According to GGA-PBEsol, a 5-atom Mn cluster on monolayer WS2 (lowest form found, unreacted with the surface) (remark: the same calculation in r2SCAN+rVV10 missed its lab check; rests on an intact structure that is metastable against reacting with the surface) has an energy to split into adsorbed clusters of 3 and 2 atoms of 2.05 eV.